Calculated properties

Crystal	Theory	Remark	Surface reaction energy ΔE, each adsorbate in its own cell [eV]
reaction Al(EtCp)* → Al* + (EtCp)* on Al-terminated NiAl(100)	rev-vdW-DF2	this method puts whole depositions too far uphill; an adsorbate's ring lies on the surface, and has nearly left its metal	-1.07
the reaction Hf(N(CH3)2)3(Cp)* → Hf(CH3NCH2)(N(CH3)2)2(Cp)* + H* on Hf/N-terminated HfN(100)	optB88-vdW//rev-vdW-DF2	this method puts whole depositions too far uphill	-0.94